Simulation summary

Ti2AlC in P63/mmc, P trapped at a vacancy of Al, P next to 6 Ti and 6 Al by RPBE on rescaled r²SCAN geometries (remark: not checked against measurements) -> binding energy E_b between the vacancy and the P interstitial (zero-point vibrations omitted, positive if binding is favourable) 3.16 eV, zero-point-corrected vacancy binding energy E_bind of interstitial P (ZPE from r2SCAN, positive when binding is favorable) 3.19 eV
Mo3Si in Pm-3n, P trapped at a vacancy of Si, P next to 12 Mo by RPBE on rescaled r²SCAN geometries (remark: not checked against measurements) -> binding energy E_b between the vacancy and the P interstitial (zero-point vibrations omitted, positive if binding is favourable) 7.89 eV, zero-point-corrected vacancy binding energy E_bind of interstitial P (ZPE from r2SCAN, positive when binding is favorable) 7.92 eV
Ni2Al3 in P-3m1, one P atom captured by the Al monovacancy, lowest-energy Al site, P coordinated by 5 Ni and 6 Al by RPBE on rescaled r²SCAN geometries (remark: not checked against measurements; includes the vacancy's move to another kind of site) -> binding energy E_b between the vacancy and the P interstitial (zero-point vibrations omitted, positive if binding is favourable) 3.15 eV, zero-point-corrected vacancy binding energy E_bind of interstitial P (ZPE from r2SCAN, positive when binding is favorable) 3.15 eV
ZrSi2 in Cmcm, one P atom captured by the Si monovacancy, lowest in energy of the symmetry-distinct Si sites, P coordination: 2 Si + 6 Zr by PBEsol on rescaled r²SCAN geometries (remark: not checked against measurements) -> binding energy E_b between the vacancy and the P interstitial (zero-point vibrations omitted, positive if binding is favourable) 4.19 eV, zero-point-corrected vacancy binding energy E_bind of interstitial P (ZPE from r2SCAN, positive when binding is favorable) 4.18 eV
TiAlN2 in I41/amd, one P atom captured by the Al monovacancy, 3 N adjacent to P, one Ti atom relocated from its regular position to one of the Al sites by PBEsol on rescaled r²SCAN geometries (remark: not checked against measurements; the small cell strains the interstitial, raising its energy; the lone vacancy reconstructs, with one Ti atom moved from its own site to a site of Al) -> binding energy E_b between the vacancy and the P interstitial (zero-point vibrations omitted, positive if binding is favourable) 4.67 eV, zero-point-corrected vacancy binding energy E_bind of interstitial P (ZPE from r2SCAN, positive when binding is favorable) 4.69 eV
Ru2Al3 in I4/mmm, one P atom captured by the Al monovacancy, lowest-energy Al site, P coordinated by 5 Ru and 5 Al by r²SCAN+rVV10 on rescaled r²SCAN geometries (remark: not checked against measurements) -> binding energy E_b between the vacancy and the P interstitial (zero-point vibrations omitted, positive if binding is favourable) 6.14 eV, zero-point-corrected vacancy binding energy E_bind of interstitial P (ZPE from r2SCAN, positive when binding is favorable) 6.16 eV